Calculated properties

- Si<sub>5</sub>GeC<sub>2</sub> in No. 111: DFT-LDA (remark: doubtful: the cell and its end members may not have kept one structure) alloy formation enthalpy from the P-43m parent compounds Si<sub>5</sub>Ge<sub>3</sub> and Si<sub>5</sub>C<sub>3</sub> 154.9 meV/atom
- Si<sub>5</sub>Ge<sub>2</sub>C in No. 111: DFT-LDA (remark: doubtful: it includes the strain energy of another functional's geometry) alloy formation enthalpy from the P-43m parent compounds Si<sub>5</sub>Ge<sub>3</sub> and Si<sub>5</sub>C<sub>3</sub> 131.6 meV/atom